When cleavage through a sheet of Te on Co sites in the (0001) plane of Co (P63/mmc) (4.78 Te per nm² or 1 per 4 primitive cells of the plane, neutral cell, cut between atomic planes 1.98 Å apart) is calculated with RPBE on rescaled PBEsol geometries (remark: not checked against measurements), the change in the rigid work of separation per Te atom (from the pure crystal's) is -1.77 eV, the peak traction (in rigid separation, estimated at PBEsol's peak opening) is 20.7 GPa and the relative change in the peak traction (from the pure crystal's, estimated at PBEsol's peak opening) is -28.5 %.
We ran RPBE//r²SCAN+rVV10 on the reaction BH2* → BH* + H* (decomposition of an adsorbed fragment; the group's H moves to a surface Si atom that is three or more bonds from its site, and its B atom bonds to a surface Si atom that is two bonds from its site) at the two atoms of one dimer (Si-BH2 and Si-H) on (001)-(2×1) surface of Si, clean away from the reaction site (surface supercell of 2.36 nm²) (remark: r2SCAN+rVV10 missed its lab check on barriers; a bare dimer is flat rather than buckled in some state; a spin crossing wasn't calculated; a structure isn't fully relaxed; its electronic state is in doubt; the surface rearranged as it relaxed) and found that its activation barrier is 1.83 eV and its reverse barrier is 2.09 eV.